Computed values

Formula & Space group & Functional & Result \\
\hline
Cs$_2$IrInH$_6$ & Fm$\bar{3}$m & r2SCAN+rVV10 & net magnetization 0.00 μB per atom \\
RbScTe$_2$ & R$\bar{3}$m & HSE06 & calculated minimum vertical gap between the valence and conduction bands 2.28 eV \\